Simulation summary

1. Mo2SiGe3 (Amm2): PBEsol heat of formation -0.32 eV per atom
2. zinc indium selenide (ZnIn2Se4) (P-42m, no. 111): LDA (remark: doubtful: it includes the strain energy of another functional's geometry) heat of formation -0.54 eV per atom
3. HfTiMnPd (P4mm): MACE-MPA-0 (machine-learned potential) heat of formation -0.48 eV per atom
4. HfRh (Cmcm, no. 63): PET-OMat-S (machine-learned potential) heat of formation -0.86 eV per atom [measured: HfRh (phase not stated): formation enthalpy -191.6 kJ/mol (standard enthalpy, calorimetry at 1400 K, high-temperature mixing calorimetry)]
5. IrCu2 (C2/m, no. 12): optB88-vdW heat of formation 0.17 eV per atom
6. Cu2STe (R3m, no. 160): BEEF-vdW heat of formation -0.10 eV per atom
7. ScAuAg (I4mm): OFR2 heat of formation -0.61 eV per atom
8. CdTl4Sb4Te (R3m, no. 160): LAK (remark: doubtful: it includes the strain energy of another functional's geometry) heat of formation -0.01 eV per atom
9. In4SSeTe4 (Pm, no. 6): LAK (remark: doubtful: it includes the strain energy of another functional's geometry) heat of formation -0.42 eV per atom
10. TaIr (Cmcm, no. 63): HSE06 heat of formation -0.77 eV per atom
11. Sb2O2Se (I4/mmm): PBEsol heat of formation -0.97 eV per atom
12. MgRuIrAl (F-43m, no. 216): r2SCAN+SOC heat of formation -0.49 eV per atom
13. Mo3TaSe6Te2 (P2/m, no. 10): MS-B86bl (remark: doubtful: it includes the strain energy of another functional's geometry) heat of formation -0.34 eV per atom
14. HfTiVSi6 (Cm): PET-OMAD-S (machine-learned potential) (remark: doubtful: it relaxed to a cell whose proportions differ from the given one's by over 8%) heat of formation -0.44 eV per atom
15. WMo2 (Cmcm, no. 63): SevenNet-0 (machine-learned potential) heat of formation -0.02 eV per atom
16. Cd2Fe3Si (R-3m, no. 166): PBEsol heat of formation 0.02 eV per atom
17. Lu2BiAsO8 (C2, no. 5): r2SCAN+rVV10 heat of formation -2.43 eV per atom
18. Ba5SrTe2Se4 (C2/m, no. 12): LDA (remark: doubtful: it includes the strain energy of another functional's geometry) heat of formation -1.97 eV per atom
19. Hg3Se2Te (P3m1, no. 156): PBEsol+D3 heat of formation -0.15 eV per atom
20. antiperovskite Cr3GaN (Pm-3m): MS0 heat of formation -0.04 eV per atom
21. GaAl6Sb3As4 (C2/m, no. 12): SOGGA heat of formation -0.08 eV per atom
22. zirconium monosulfide (ZrS) (P-62m, no. 189): BLYP heat of formation -1.42 eV per atom
23. TaNb2Au6 (R-3m): r²SCAN heat of formation -0.13 eV per atom
24. LaYCu2In6 (Amm2): HSE06 heat of formation -0.41 eV per atom